Relaxed structures from a DFT study of As on Ga's site at the As core of the Frank partial of vacancy type in GaAs (F-43m)

They can include metastable forms and reference structures, such as a clean host or a free molecule. Learned potentials proposed many of the starting structures, and made any amorphous part.

Carriers that the clean core traps (308 As and 308 Ga atoms, charge -1, net moment 1 μB), relaxed in r2SCAN:
616
Lattice="21.3215 -21.2769 -1.8854 20.0624 21.2769 1.9412 0 0 16.0337" pbc="T T T"
As 23.974 -11.876 0.049
Ga 26.294 -11.041 0.029
As 26.296 -8.582 0.032
Ga 28.543 -7.611 0.009
As 33.072 -7.447 0.033
Ga 7.865 -6.639 0.044
As 28.516 -5.202 0.022
Ga 24.011 -4.543 0.04
As 7.913 -4.172 0.034
Ga 30.56 -3.875 0.034
As 35.283 -3.73 0.05
Ga 10.278 -3.617 -0.034
Ga 3.355 -2.959 0.03
As 24.098 -2.109 0.038
Ga 29.542 -1.696 0.037
Ga 26.362 -1.226 0.021
As 3.497 -0.475 0.042
As 37.711 -0.352 0.048
As 19.106 -18.342 0.09
Ga 21.494 -17.581 0.092
As 21.585 -15.118 0.071
Ga 23.945 -14.341 0.06
Ga 16.947 -14.102 0.076
As 17.003 -11.637 0.069
Ga 19.35 -10.949 0.063
Ga 12.43 -10.405 0.076
As 19.381 -8.499 0.061
As 12.447 -7.952 0.088
Ga 21.704 -7.755 0.051
Ga 14.815 -7.391 0.058
Ga 35.275 -6.256 0.053
As 21.71 -5.309 0.052
As 14.847 -4.961 0.059
Ga 17.191 -4.327 0.065
Ga 37.64 -2.849 0.055
As 17.242 -1.909 0.088
Ga 19.556 -1.172 0.067
Ga 12.694 -0.601 0.095
Ga 14.947 2.12 0.215
As 12.593 1.734 0.865
Ga 9.477 7.572 1.795
As 7.367 6.18 1.937
As 14.087 7.659 1.924
As 9.538 10.032 1.876
As 16.306 11.028 1.95
Ga 11.687 11.341 1.914
Ga 27.467 -14.294 2.034
As 27.481 -11.789 2.039
Ga 29.691 -10.619 2.015
As 29.766 -8.157 2.031
Ga 25.156 -7.766 2.039
Ga 31.893 -6.777 2.041
As 25.154 -5.314 2.041
Ga 27.413 -4.384 2.026
As 31.894 -4.267 2.039
As 4.502 -3.842 2.033
Ga 6.89 -3.173 2.043
Ga 34.057 -2.929 2.047
As 27.726 -1.952 2.029
Ga 22.991 -1.248 2.047
As 7.161 -0.669 2.034
As 34.069 -0.3 2.04
Ga 4.812 0.311 2.025
Ga 38.952 0.455 2.05
Ga 31.877 0.995 2.03
As 22.987 1.179 2.044
Ga 25.295 1.952 2.032
As 4.973 2.813 2.007
As 32.157 3.478 2.021
Ga 7.384 3.603 2.012
Ga 34.542 4.032 2.023
As 25.3 4.359 2.023
As 18.534 4.524 2.044
Ga 27.645 4.925 2.02
Ga 20.821 5.303 2.026
As 34.652 6.519 2.012
As 27.724 7.358 2.005
As 20.843 7.742 1.994
Ga 30.103 7.862 2.007
Ga 23.157 8.479 1.997
Ga 16.331 8.585 1.965
As 30.125 10.317 1.999
As 23.187 10.922 1.983
Ga 25.527 11.603 1.989
Ga 18.611 11.866 1.965
As 25.563 14.049 1.978
As 18.638 14.323 1.955
Ga 20.977 15.103 1.967
As 21.046 17.562 1.958
As 22.681 -18.409 2.1
Ga 17.939 -17.49 2.093
As 25.123 -15.152 2.066
As 18.064 -15.011 2.08
Ga 20.427 -14.278 2.077
As 20.483 -11.814 2.067
As 13.548 -11.337 2.07
Ga 22.82 -11.046 2.055
Ga 15.901 -10.717 2.073
As 22.845 -8.587 2.053
As 15.924 -8.267 2.073
As 8.959 -7.572 2.053
Ga 18.271 -7.622 2.066
Ga 11.308 -6.967 2.062
As 18.295 -5.186 2.07
As 11.325 -4.487 2.066
Ga 20.609 -4.454 2.058
Ga 13.733 -4.115 2.064
As 20.686 -2.017 2.061
As 13.704 -1.722 2.075
Ga 16.079 -1.074 2.08
As 16.25 1.317 2.09
Ga 18.517 2.094 2.06
Ga 13.984 5.263 2.128
As 11.563 4.753 2.528
As 12.742 1.496 3.382
As 10.851 6.888 3.673
Ga 12.896 8.284 3.909
As 12.893 10.718 3.925
As 15.15 14.253 3.944
As 17.504 17.6 3.948
As 19.968 20.875 3.947
Ga 26.283 -11.041 4.043
As 26.287 -8.58 4.046
As 12.449 -7.94 4.043
Ga 28.52 -7.579 4.027
As 33.077 -7.459 4.043
As 28.503 -5.18 4.037
Ga 24.014 -4.545 4.048
Ga 30.558 -3.873 4.04
As 35.283 -3.732 4.049
Ga 3.353 -2.962 4.029
Ga 29.54 -1.694 4.016
Ga 26.366 -1.232 4.045
As 3.496 -0.479 4.001
Ga 1.161 0.395 3.995
As 30.537 0.501 4.038
Ga 35.361 0.519 4.036
As 26.397 1.149 4.045
Ga 21.857 2.018 4.048
Ga 15.034 2.115 4.026
As 8.557 2.609 4.044
As 35.618 3.05 4.031
Ga 3.753 3.646 3.993
As 28.736 4.116 4.043
As 21.912 4.452 4.038
Ga 31.123 4.479 4.037
Ga 24.218 5.191 4.043
Ga 17.425 5.347 4.047
As 31.211 6.936 4.017
Ga 33.575 7.481 4.019
As 24.27 7.621 4.002
As 17.434 7.781 3.99
Ga 26.61 8.274 3.988
Ga 19.73 8.585 3.999
As 26.642 10.707 3.987
As 19.746 11.034 3.977
Ga 29.016 11.247 3.999
Ga 15.131 11.775 3.953
Ga 22.072 11.794 3.984
As 22.119 14.25 3.974
Ga 24.472 14.964 3.984
Ga 17.467 15.13 3.957
Ga 19.872 18.399 3.957
As 19.108 -18.343 4.101
Ga 21.497 -17.585 4.105
As 21.584 -15.121 4.084
Ga 23.943 -14.345 4.074
Ga 16.946 -14.107 4.082
As 23.967 -11.879 4.062
As 17.003 -11.642 4.074
Ga 19.35 -10.951 4.071
Ga 12.437 -10.393 4.059
As 19.382 -8.501 4.068
Ga 21.706 -7.757 4.059
Ga 14.813 -7.371 4.083
Ga 7.862 -6.644 4.06
Ga 35.276 -6.258 4.057
As 21.713 -5.311 4.06
As 14.838 -4.936 4.092
Ga 17.188 -4.325 4.075
As 7.903 -4.177 4.064
Ga 37.64 -2.848 4.063
As 24.1 -2.111 4.052
As 17.243 -1.906 4.066
Ga 19.555 -1.166 4.055
Ga 12.702 -0.789 4.133
As 37.711 -0.352 4.053
Ga 8.243 0.105 4.148
As 19.558 1.265 4.09
As 15.164 4.509 4.089
Ga 10.27 -3.649 4.172
Ga 11.035 3.099 4.248
As 10.348 -1.234 4.813
Ga 28.613 1.826 4.799
Ga 9.56 7.335 5.793
As 9.602 9.886 5.836
As 7.352 6.144 5.902
As 13.992 7.533 5.944
Ga 11.686 11.32 5.926
Ga 27.501 -14.314 6.048
As 27.493 -11.805 6.036
Ga 29.721 -10.663 5.959
As 29.777 -8.183 6.006
Ga 31.894 -6.776 6.039
Ga 27.413 -4.376 6.046
As 31.892 -4.262 6.045
As 4.469 -3.855 6.041
As 27.746 -1.947 6.045
As 34.129 -0.332 6.048
Ga 4.667 0.332 6.028
Ga 31.936 0.874 6.039
Ga 25.221 1.912 6.039
As 4.954 2.816 5.997
As 32.154 3.413 6.029
Ga 7.379 3.597 6.017
Ga 34.527 4.023 6.034
As 25.34 4.341 6.029
Ga 27.67 5.06 6.025
Ga 20.804 5.291 6.043
As 34.65 6.511 6.025
As 27.71 7.457 6.012
As 20.855 7.734 6
Ga 30.106 7.883 6.015
Ga 16.246 8.52 5.985
Ga 23.166 8.479 6.004
As 30.132 10.335 6.007
As 23.188 10.92 5.99
As 16.282 10.984 5.965
Ga 25.532 11.583 5.997
Ga 18.59 11.844 5.977
As 25.563 14.034 5.99
As 18.627 14.308 5.965
Ga 20.969 15.095 5.973
As 21.042 17.557 5.963
As 22.693 -18.407 6.113
Ga 17.937 -17.489 6.101
As 25.141 -15.152 6.076
As 18.062 -15.009 6.089
Ga 20.423 -14.277 6.085
As 20.481 -11.813 6.076
As 13.538 -11.317 6.076
Ga 22.817 -11.044 6.066
Ga 15.899 -10.73 6.078
As 22.844 -8.585 6.063
As 15.926 -8.286 6.075
Ga 25.153 -7.761 6.051
As 8.973 -7.58 6.063
Ga 18.269 -7.628 6.074
Ga 11.358 -7.094 6.075
As 25.154 -5.31 6.053
As 18.291 -5.193 6.076
As 11.409 -4.669 6.082
Ga 20.604 -4.46 6.064
Ga 13.743 -4.013 6.099
Ga 6.836 -3.172 6.059
Ga 34.073 -2.947 6.054
As 20.658 -2.026 6.067
As 13.852 -1.57 6.141
Ga 22.968 -1.259 6.054
Ga 16.199 -1.032 6.087
As 6.92 -0.649 6.08
Ga 38.961 0.452 6.059
As 22.941 1.168 6.05
As 16.051 1.37 6.132
Ga 18.383 2.11 6.079
As 18.504 4.536 6.071
Ga 13.892 5.084 6.077
As 12.105 3.445 6.385
As 10.374 -1.191 7.343
Ga 28.613 1.828 7.272
As 10.707 6.88 7.85
Ga 12.824 8.219 7.938
As 12.877 10.678 7.936
Ga 26.294 -11.041 8.046
As 26.296 -8.582 8.049
Ga 28.543 -7.611 8.025
As 28.516 -5.202 8.039
Ga 10.278 -3.617 7.982
Ga 3.355 -2.959 8.047
Ga 26.362 -1.226 8.038
Ga 8.315 0.209 7.969
Ga 1.162 0.396 8.034
As 30.535 0.502 8.038
As 26.398 1.155 8.033
As 8.592 2.82 8.039
As 35.618 3.048 8.038
Ga 3.773 3.647 8.004
As 28.735 4.123 8.012
As 21.92 4.45 8.041
Ga 31.124 4.48 8.018
Ga 24.224 5.19 8.016
As 31.21 6.938 8.017
Ga 33.571 7.495 8.023
As 24.268 7.62 8.014
As 17.444 7.78 7.985
Ga 26.608 8.271 8.033
Ga 19.737 8.582 7.994
As 26.638 10.703 8.013
As 19.748 11.03 7.982
Ga 29.011 11.244 8.011
Ga 15.109 11.767 7.959
Ga 22.072 11.79 7.991
As 22.111 14.244 7.981
As 15.144 14.252 7.953
Ga 24.46 14.955 7.987
Ga 17.464 15.132 7.965
As 17.507 17.603 7.956
Ga 19.879 18.403 7.966
As 19.993 20.879 7.957
As 19.106 -18.342 8.106
Ga 21.494 -17.581 8.109
As 21.585 -15.118 8.088
Ga 23.945 -14.341 8.077
Ga 16.947 -14.102 8.093
As 23.974 -11.876 8.066
As 17.003 -11.637 8.086
Ga 19.35 -10.949 8.08
Ga 12.431 -10.405 8.093
As 19.381 -8.499 8.078
As 12.447 -7.952 8.104
Ga 21.704 -7.755 8.068
Ga 14.815 -7.392 8.074
As 33.072 -7.447 8.05
Ga 7.865 -6.639 8.061
Ga 35.275 -6.256 8.07
As 21.71 -5.309 8.069
As 14.848 -4.961 8.076
Ga 24.011 -4.543 8.057
Ga 17.192 -4.327 8.082
As 7.913 -4.172 8.051
Ga 30.56 -3.875 8.051
As 35.283 -3.73 8.067
Ga 37.64 -2.849 8.072
As 24.098 -2.108 8.055
As 17.242 -1.909 8.105
Ga 29.542 -1.696 8.053
Ga 19.556 -1.172 8.084
Ga 12.695 -0.601 8.11
As 3.497 -0.475 8.059
As 37.711 -0.352 8.065
Ga 35.362 0.517 8.061
As 19.564 1.258 8.052
Ga 21.861 2.016 8.055
Ga 10.702 4.379 8.145
As 15.106 4.522 8.119
Ga 17.381 5.349 8.081
Ga 14.946 2.118 8.231
As 12.593 1.732 8.88
Ga 9.477 7.572 9.813
As 14.088 7.659 9.941
As 9.538 10.032 9.893
Ga 11.687 11.341 9.931
Ga 29.691 -10.619 10.032
As 29.766 -8.157 10.048
Ga 27.413 -4.384 10.043
As 4.502 -3.842 10.05
As 27.726 -1.952 10.046
As 7.162 -0.668 10.05
Ga 4.812 0.311 10.042
Ga 31.877 0.995 10.046
Ga 25.295 1.952 10.049
As 4.973 2.813 10.024
As 32.157 3.478 10.037
Ga 7.384 3.603 10.03
Ga 34.542 4.032 10.04
As 25.3 4.359 10.04
Ga 27.645 4.925 10.037
Ga 20.821 5.303 10.043
As 7.367 6.18 9.954
As 34.652 6.518 10.029
As 27.724 7.358 10.022
As 20.843 7.742 10.011
Ga 30.103 7.861 10.024
Ga 23.157 8.479 10.014
Ga 16.331 8.585 9.982
As 30.125 10.316 10.016
As 23.187 10.922 10
As 16.307 11.028 9.966
Ga 25.527 11.603 10.006
Ga 18.611 11.866 9.982
As 25.563 14.049 9.995
As 18.638 14.323 9.972
Ga 20.977 15.103 9.983
As 21.046 17.563 9.975
As 22.681 -18.409 10.117
Ga 17.939 -17.49 10.11
As 25.123 -15.152 10.083
As 18.065 -15.011 10.097
Ga 20.427 -14.278 10.094
Ga 27.467 -14.294 10.051
As 20.483 -11.814 10.084
As 27.481 -11.789 10.056
As 13.548 -11.337 10.087
Ga 22.82 -11.046 10.072
Ga 15.901 -10.717 10.089
As 22.845 -8.587 10.07
As 15.924 -8.267 10.09
Ga 25.156 -7.766 10.056
As 8.959 -7.573 10.07
Ga 18.271 -7.622 10.083
Ga 11.308 -6.967 10.078
Ga 31.893 -6.777 10.058
As 25.154 -5.314 10.058
As 18.295 -5.186 10.087
As 11.325 -4.487 10.082
Ga 20.609 -4.454 10.075
As 31.894 -4.267 10.056
Ga 13.733 -4.116 10.081
Ga 6.89 -3.173 10.06
Ga 34.057 -2.929 10.064
As 20.685 -2.017 10.078
As 13.704 -1.722 10.091
Ga 22.991 -1.249 10.064
Ga 16.079 -1.074 10.097
As 34.069 -0.3 10.057
Ga 38.952 0.455 10.067
As 22.987 1.179 10.061
As 16.25 1.318 10.107
Ga 18.517 2.094 10.077
As 18.533 4.524 10.062
Ga 13.984 5.263 10.145
As 11.563 4.753 10.544
As 12.741 1.496 11.399
As 10.851 6.888 11.69
Ga 12.896 8.284 11.926
As 12.893 10.718 11.942
Ga 28.52 -7.579 12.044
Ga 3.353 -2.962 12.046
Ga 29.54 -1.694 12.033
As 3.497 -0.479 12.018
Ga 1.161 0.395 12.012
Ga 15.033 2.116 12.042
As 35.618 3.05 12.048
Ga 3.753 3.646 12.01
As 31.211 6.936 12.034
Ga 33.575 7.481 12.036
As 24.27 7.621 12.019
As 17.434 7.781 12.006
Ga 26.61 8.274 12.005
Ga 19.73 8.585 12.016
As 26.642 10.707 12.004
As 19.747 11.034 11.994
Ga 29.016 11.247 12.016
Ga 15.131 11.775 11.97
Ga 22.073 11.794 12.001
As 15.15 14.253 11.961
As 22.119 14.25 11.991
Ga 24.472 14.965 12.001
Ga 17.467 15.13 11.974
As 17.504 17.6 11.965
Ga 19.872 18.399 11.974
As 19.968 20.875 11.964
As 19.108 -18.343 12.118
Ga 21.497 -17.585 12.122
As 21.584 -15.121 12.101
Ga 23.943 -14.345 12.091
Ga 16.946 -14.107 12.098
As 23.967 -11.879 12.079
As 17.003 -11.642 12.091
Ga 19.35 -10.951 12.088
Ga 26.283 -11.041 12.06
Ga 12.437 -10.393 12.076
As 26.287 -8.58 12.063
As 19.382 -8.501 12.085
As 12.449 -7.94 12.06
Ga 21.706 -7.757 12.076
As 33.077 -7.46 12.06
Ga 14.813 -7.371 12.1
Ga 7.862 -6.644 12.076
Ga 35.277 -6.258 12.074
As 21.713 -5.311 12.077
As 28.503 -5.181 12.054
As 14.838 -4.936 12.109
Ga 24.014 -4.545 12.065
Ga 17.188 -4.324 12.092
As 7.903 -4.177 12.081
Ga 30.558 -3.873 12.057
As 35.283 -3.732 12.066
Ga 37.64 -2.848 12.08
As 24.1 -2.111 12.069
As 17.242 -1.905 12.083
Ga 19.555 -1.166 12.072
Ga 26.365 -1.232 12.062
Ga 12.701 -0.789 12.149
As 37.711 -0.352 12.069
As 30.537 0.501 12.055
Ga 35.361 0.519 12.053
As 26.397 1.149 12.062
As 19.557 1.265 12.107
Ga 21.857 2.018 12.066
As 8.558 2.61 12.061
As 28.736 4.116 12.06
As 15.164 4.509 12.106
As 21.912 4.452 12.054
Ga 31.123 4.479 12.054
Ga 24.218 5.191 12.06
Ga 17.425 5.347 12.064
Ga 10.27 -3.648 12.188
Ga 8.243 0.106 12.165
Ga 11.036 3.1 12.265
As 10.348 -1.234 12.829
Ga 28.613 1.825 12.816
Ga 9.561 7.335 13.811
As 7.352 6.144 13.919
As 9.602 9.885 13.852
Ga 11.686 11.32 13.943
Ga 29.721 -10.663 13.976
As 29.777 -8.184 14.022
Ga 4.668 0.332 14.045
As 4.955 2.816 14.014
As 32.154 3.413 14.046
Ga 7.38 3.597 14.035
As 25.34 4.341 14.045
Ga 27.67 5.06 14.042
As 34.65 6.511 14.042
As 13.993 7.533 13.961
As 27.71 7.457 14.029
As 20.855 7.734 14.016
Ga 30.106 7.883 14.032
Ga 16.246 8.52 14.002
Ga 23.166 8.479 14.021
As 30.132 10.335 14.024
As 23.188 10.92 14.007
As 16.283 10.984 13.981
Ga 25.532 11.583 14.014
Ga 18.59 11.844 13.994
As 25.563 14.035 14.007
As 18.627 14.308 13.982
Ga 20.969 15.095 13.99
As 21.042 17.557 13.98
As 22.693 -18.407 14.13
Ga 17.937 -17.489 14.118
As 25.141 -15.152 14.093
As 18.062 -15.009 14.106
Ga 20.423 -14.277 14.102
Ga 27.501 -14.314 14.065
As 20.481 -11.813 14.093
As 27.493 -11.805 14.053
As 13.538 -11.317 14.093
Ga 22.817 -11.044 14.083
Ga 15.899 -10.73 14.095
As 22.844 -8.585 14.08
As 15.925 -8.286 14.092
Ga 25.153 -7.761 14.068
As 8.973 -7.579 14.08
Ga 18.269 -7.628 14.09
Ga 11.358 -7.094 14.092
Ga 31.894 -6.777 14.056
As 25.154 -5.31 14.07
As 18.291 -5.193 14.092
As 11.409 -4.669 14.099
Ga 20.604 -4.46 14.081
Ga 27.413 -4.376 14.062
As 31.892 -4.262 14.062
Ga 13.743 -4.012 14.116
As 4.469 -3.855 14.058
Ga 6.836 -3.173 14.076
Ga 34.073 -2.947 14.071
As 20.657 -2.026 14.083
As 27.746 -1.947 14.062
Ga 22.968 -1.259 14.071
Ga 16.198 -1.032 14.104
As 6.92 -0.65 14.097
As 34.129 -0.332 14.065
Ga 38.961 0.452 14.076
Ga 31.936 0.873 14.056
As 22.941 1.168 14.067
As 16.05 1.371 14.149
Ga 25.221 1.912 14.056
Ga 18.382 2.109 14.096
Ga 34.527 4.023 14.051
As 18.504 4.536 14.088
Ga 13.89 5.083 14.093
Ga 20.804 5.291 14.06
As 13.85 -1.569 14.157
As 12.105 3.444 14.402
Ga 28.613 1.828 15.29
As 10.374 -1.19 15.36
As 10.709 6.879 15.867
Ga 8.314 0.207 15.987
Ga 3.774 3.647 16.021
As 28.735 4.123 16.029
Ga 31.124 4.48 16.035
Ga 24.224 5.19 16.033
As 31.21 6.938 16.034
Ga 33.571 7.495 16.04
As 24.268 7.62 16.031
As 17.444 7.781 16.002
Ga 12.824 8.22 15.955
Ga 19.738 8.583 16.01
As 12.878 10.679 15.953
As 26.638 10.703 16.029
As 19.748 11.03 15.999
Ga 29.011 11.244 16.028
Ga 15.11 11.768 15.975
Ga 22.072 11.79 16.008
As 22.111 14.244 15.998
As 15.144 14.253 15.969
Ga 24.46 14.954 16.004
Ga 17.464 15.132 15.981
As 17.507 17.603 15.973
Ga 19.879 18.403 15.983
As 19.993 20.88 15.974
Ga 1.162 0.396 16.051
As 30.535 0.502 16.055
Ga 35.362 0.517 16.078
As 26.398 1.155 16.05
As 19.564 1.258 16.069
Ga 21.861 2.016 16.072
As 8.593 2.819 16.056
As 35.618 3.048 16.055
As 21.92 4.45 16.058
As 15.106 4.524 16.136
Ga 17.381 5.35 16.097
Ga 26.608 8.271 16.05
Ga 10.702 4.378 16.163
